We ran r²SCAN on iron dioxide (FeO2) (Pbcn) and found that its net magnetic moment μ is 0.0 μ_B/atom.
When antimony(V) oxide (Sb2O5) (C2/c) is calculated with r²SCAN, the net magnetic moment μ is 0.0 μ_B/atom.
We ran r²SCAN on MnFe5 (F-43m) and found that its net magnetic moment μ is 2.6 μ_B/atom.
When Au3IrOF4 (P-1) is calculated with r²SCAN, the net magnetic moment μ is 0.0 μ_B/atom.
When FeVO3 (phase not stated) is measured, the saturation moment per atom is 0.03 μB (4.2 K, at 11 kG, weak net moment, vibrating coil magnetometer). When FeVO3 (R32) is calculated with r2SCAN+U (remark: the magnetic order is undecided), the net magnetic moment μ is 0.6 μ_B/atom.
When BiRuF7 (C2/m) is calculated with r2SCAN+rVV10 (remark: the magnetic order is undecided), the net magnetic moment μ is 0.0 μ_B/atom.
When InAlSn3N4 (P3m1) is calculated with r2SCAN+rVV10 (remark: the magnetic order is undecided), the net magnetic moment μ is 0.1 μ_B/atom.
We ran r2SCAN+U on MnFeIn2O6 (R3m) (remark: the magnetic order is undecided) and found that its net magnetic moment μ is 0.0 μ_B/atom.
When Hf2ON2 (Cmc21) is calculated with HSE, the net magnetic moment μ is 0.0 μ_B/atom.
We ran r²SCAN on niobium monoboride (NbB) (I41/amd) and found that its net magnetic moment μ is 0.0 μ_B/atom.
When NaFe3O5 (Pnnm) is calculated with r2SCAN+U, the net magnetic moment μ is 0.0 μ_B/atom.
We ran r2SCAN+rVV10 on Y4O5 (C2/m) (remark: the magnetic order is undecided) and found that its net magnetic moment μ is 0.0 μ_B/atom.